Simulation summary

BaHI2 (No. 12); r²SCAN+rVV10; calculated SOC-corrected minimum direct gap: 4.08 eV